DFT results

We ran MACE-MPA-0 (machine-learned potential) on a neutral La vacancy in Ba2LaNbO6 [C2/m] (40-atom cell, from the pure elements) and found that its E_f is 10.58 eV. We ran DFT (PBEsol) on Nb replacing Ti in TiZrO4 [I-4m2] (-1% biaxial strain in the (001) plane, 1/5 doping) (remark: doubtful) and found that its ΔE_sub is 1.46 eV. When a two-dimensional structure of WS2 [P6_3/mmc] (1-layer slab) is calculated with rev-vdW-DF2, the electron band mass is 0.31 mₑ. When the neutral N self-interstitial in NbHfCN [P-6m2] (supercell size: 32 atoms) is calculated with DFT (PBEsol), the maximum host-atom displacement is 0.656 Å.